First-principles data

With AM05, we obtain for a (110)-oriented intermetallic Ag4Zn surface [C2/m, no. 12] (10.2-Å-thick slab) a surface energy of 1.4 J/m2.

With DFT-LDA, we obtain for the (11-20) face of niobium cobalt germanide NbCoGe [P6_3mc, no. 186] (6.0-Å-thick slab) (remark: doubtful: it includes the strain energy of another functional's geometry) a surface energy of 3.0 J/m2.

With r2SCAN+D3(BJ)-ATM, we obtain for a (100)-oriented ordered Mg0.5Zn0.5O surface [P-4m2, no. 115] (14.6-Å-thick slab) a surface energy of 1.5 J/m2.

With MACE-MPA-0 (machine-learned potential), we obtain for the (100) surface of CaTi2Ir2 [I4/mmm] (4.2 Å film) a surface energy of 1.3 J/m2.